Simulation summary

crystal & system & theory & remark & E_seg vs. substitutional solute in bulk NiAl (E_seg < 0: segregation favored) [eV] \\
\hline
Zr substituting for Ni at the Σ3 (112)[1-10] symmetric tilt grain boundary in CsCl-type NiAl & substituting on the most compressed Ni site, one solute atom per 0.80 nm² & r²SCAN & not checked against measurements & 0.18 \\